Computed values

Ta2C in P-3m1, Sn migration by the vacancy mechanism, on Ta's site, paired with a vacancy of Ta by PBEsol on r2SCAN geometries (remark: not checked against measurements) → solute-vacancy binding energy (positive if they attract) 1.23 eV
IrSi in Pnma, Sn migration by the vacancy mechanism, on Si's site, paired with a vacancy of Si, axes b < a < c by r²SCAN (remark: not checked against measurements) → solute-vacancy binding energy (positive if they attract) 0.40 eV
ditantalum nitride in P-31m, vacancy-mediated migration of vanadium, substitutional on the Ta site, paired with V_Ta by PBEsol on r2SCAN geometries (remark: not checked against measurements) → solute-vacancy binding energy (positive if they attract) 0.18 eV
Al3Ru2 in I4/mmm, vacancy-mediated migration of magnesium, substitutional on the Al site, paired with V_Al by optB86b-vdW on r2SCAN geometries (remark: not checked against measurements) → solute-vacancy binding energy (positive if they attract) 0.12 eV
niobium trialuminide in I4/mmm, vacancy-mediated migration of osmium, substitutional on the Al site, paired with V_Al by PBEsol on r2SCAN geometries (remark: not checked against measurements) → solute-vacancy binding energy (positive if they attract) 0.10 eV
platinum dialuminide in Fm-3m, vacancy-mediated migration of nickel, substitutional on the Al site, paired with V_Al by optB86b-vdW on r2SCAN geometries (remark: not checked against measurements) → solute-vacancy binding energy (positive if they attract) 0.24 eV
TiRu in Pm-3m, vacancy-mediated migration of calcium, from substitutional Ca on the Ru sublattice plus an Ru vacancy, the most stable pair having Ca on an Ti site by optB86b-vdW on r2SCAN geometries (remark: not checked against measurements; a structure wasn't relaxed in its final electronic state; may not be converged with the cell's size; the host rearranges differently round the pair and the lone vacancy) → solute-vacancy binding energy (positive if they attract) 0.30 eV
tungsten disilicide in I4/mmm, vacancy-mediated migration of yttrium, substitutional on the W site, paired with V_W by r²SCAN (remark: not checked against measurements; may not be converged with the cell's size) → solute-vacancy binding energy (positive if they attract) 0.33 eV
niobium nitride in P-6m2, vacancy-mediated migration of scandium, substitutional on the Nb site, paired with V_Nb by PBEsol on r2SCAN geometries (remark: not checked against measurements) → solute-vacancy binding energy (positive if they attract) 0.47 eV
NbC in Fm-3m, Sn migration by the vacancy mechanism, on C's site, paired with a vacancy of C by PBEsol on r2SCAN geometries (remark: not checked against measurements; the ideal crystal is unstable in this method) → solute-vacancy binding energy (positive if they attract) -0.03 eV
AlOs in Pm-3m, vacancy-mediated migration of platinum, substitutional on the Al site, paired with V_Al by optB86b-vdW on r2SCAN geometries (remark: not checked against measurements; a lower, disordered structure isn't counted; in the lowest pair an atom of Os has filled the Al vacancy and left its own site empty) → solute-vacancy binding energy (positive if they attract) 0.67 eV
AlIr in Pm-3m, vacancy-mediated migration of ruthenium, substitutional on the Ir site, paired with V_Ir by PBEsol on r2SCAN geometries (remark: not checked against measurements) → solute-vacancy binding energy (positive if they attract) -0.07 eV
TaB2 in P6/mmm, W migration by the vacancy mechanism, on Ta's site, paired with a vacancy of Ta by RPBE on r2SCAN geometries (remark: not checked against measurements) → solute-vacancy binding energy (positive if they attract) 0.12 eV
MoN in Pnma, Au migration by the vacancy mechanism, on Mo's site, paired with a vacancy of Mo, axes b < c < a by optB86b-vdW on r2SCAN geometries (remark: not checked against measurements; the perfect host can distort, which makes this less sure; a structure wasn't relaxed in its final electronic state) → solute-vacancy binding energy (positive if they attract) 1.07 eV
RuAl in Pm-3m, Ir migration by the vacancy mechanism, on Ru's site, paired with a vacancy of Ru by RPBE on r2SCAN geometries (remark: not checked against measurements) → solute-vacancy binding energy (positive if they attract) 0.04 eV
AlSc in Pm-3m, vacancy-mediated migration of copper, substitutional on the Sc site, paired with V_Sc by PBEsol on r2SCAN geometries (remark: not checked against measurements; may not be converged with the cell's size) → solute-vacancy binding energy (positive if they attract) 0.13 eV